DFT results

1. Co2GeSi (P2_1, #4), (100) slab, thickness t = 8.9 Å: DFT (LDA) work function 4.7 eV
2. LaSe, (110) slab, roughly 8 Å in thickness, outermost La sites occupied by Lu: r2SCAN+SOC work function 3.2 eV
3. CrB-type SrSi, (001) slab, thickness t = 10.1 Å: DFT (PBE) work function 2.9 eV
4. HfTiSi2, (100) slab, slab thickness of about 7 Å, indexed in the ordered cell, Ti atoms nearest the surface replaced with Nb: r2SCAN+rVV10 work function 4.0 eV
5. Au, (111) slab, thickness t = 7.1 Å: DFT (PBEsol) work function 5.3 eV [experiment: work function = 5.33 eV (single crystal, (111) face, recommended from several methods)]
6. TiNbO4 (I-4m2, #119), (100) slab, thickness t = 7.8 Å: DFT (r2SCAN) work function 3.7 eV
7. CuCrSe2 (R3m, #160), (11-20) slab, thickness t = 7.3 Å: DFT (LDA) work function 4.9 eV
8. CaMnSi (P4/nmm, #129), (100) slab, thickness t = 7.9 Å: DFT (LDA) work function 3.4 eV
9. MnP-type NiSi (Pnma, #62), (001) slab, thickness t = 8.4 Å: DFT (PBE) work function 4.5 eV [experiment: NiSi (Pnma): work function = 4.84 eV]
10. ScVB2 (P21/m), (010) surface, 4.6 Å film: r2SCAN+rVV10 work function 3.7 eV
11. Mg2LaNi (Cmcm, #63), (001) slab, thickness t = 12.4 Å: DFT (r2SCAN) work function 3.3 eV
12. TiVO4 (Pmn21), (100) surface, 7.4 Å film: DFT (PBEsol) work function 4.7 eV
13. SrCo2P2 (I4/mmm, #139), (101) slab, thickness t = 10.6 Å: DFT (PBEsol) work function 4.4 eV
14. 4H-Cu (P63/mmc), (0001) surface, 6.2 Å film: PW91 work function 4.8 eV [experiment: Cu (fcc, Fm-3m): work function = 4.4 eV (polycrystal)]
15. TiNbMo2 (Imm2, #44), (010) slab, thickness t = 6.7 Å: DFT (r2SCAN) work function 4.6 eV
16. HfZr (R-3m, #166), (10-10) slab, thickness t = 3.6 Å: DFT (PBE) work function 3.3 eV
17. ZnIn2S4 (P63mc), sheet, 2 layers: r2SCAN+D3(BJ) (remark: doubtful) work function 7.1 eV
18. LaRu2P2 (I4/mmm, #139), (101) slab, thickness t = 3.8 Å: DFT (LDA) work function 4.7 eV
19. MnNiTe2 (P-3m1, #164), (10-10) slab, thickness t = 13.9 Å: MS2 (remark: doubtful) work function 4.8 eV
20. W2Mo3 (C2/m, #12), (110) slab, thickness t = 12.6 Å: DFT (PBEsol) work function 4.4 eV
21. PdNiSi2, (010) slab, slab thickness of about 12 Å, indexed in the ordered cell, Pd atoms nearest the surface replaced with Ru: DFT (PBEsol) work function 4.3 eV
22. Hf2ZrCN2 (P-3m1, #164), (10-10) slab, thickness t = 5.6 Å: r2SCAN+rVV10 work function 4.0 eV
23. LiCoOSe (R3m, #160), (11-20) slab, thickness t = 6.3 Å: DFT (PBEsol) work function 4.1 eV
24. HfNb3Ti2C6 (C2/m, #12), (100) slab, thickness t = 19.9 Å: DFT (LDA) work function 4.2 eV